DFT results

crystal  symmetry  functional  remark  ΔE_mix vs. P-6m2 Pt2BiSn and P-6m2 Au2BiSn [meV per atom]
PtAuBiSn  P3m1  AM05  doubtful: the cell and its end members may not have kept one structure  1.637